AlTa4S8 in F-43m by r²SCAN -> states at Fermi level with spin-orbit coupling 0.48 per eV per atom, cohesive energy with spin-orbit coupling 5.61 eV/atom
GdFe6Sn6 in Cmcm by r²SCAN -> states at Fermi level with spin-orbit coupling 0.41 per eV per atom
LaIrCl in P-3m1 by r²SCAN+rVV10 -> states at Fermi level with spin-orbit coupling 0.26 per eV per atom, cohesive energy with spin-orbit coupling 5.76 eV/atom
Pd3Cu2Au2 in C2/m by r²SCAN -> states at Fermi level with spin-orbit coupling 0.35 per eV per atom
Sr2MnAlTe5 in Cmc2_1 by r²SCAN+rVV10 -> states at Fermi level with spin-orbit coupling 0.23 per eV per atom
HfNiRhAu in Pmmm by r²SCAN -> states at Fermi level with spin-orbit coupling 0.12 per eV per atom
TaMnNi2 in P4/mmm by r²SCAN -> states at Fermi level with spin-orbit coupling 0.41 per eV per atom, cohesive energy with spin-orbit coupling 5.16 eV/atom
Y2IrAl7Ge4 in P-42_1m by r²SCAN -> states at Fermi level with spin-orbit coupling 0.18 per eV per atom
TiTaWAl in P4mm by r²SCAN -> states at Fermi level with spin-orbit coupling 0.49 per eV per atom, cohesive energy with spin-orbit coupling 6.08 eV/atom
Y4Bi3Se in Cmmm by r²SCAN+rVV10 -> states at Fermi level with spin-orbit coupling 0.28 per eV per atom
HfGe in Pnma by r²SCAN -> states at Fermi level with spin-orbit coupling 0.14 per eV per atom
Zr5AgSb3 in P63/mcm by r²SCAN -> states at Fermi level with spin-orbit coupling 0.49 per eV per atom